crystal, symmetry, system, method, calculated energy band gap [eV]
ordered HgS₀.₅Te₀.₅, R3m, -, revM06, 0.70
ScInSi₂, P3̄m1, fixed ScAlSi₂ cell, DFT-HSE06, 0.00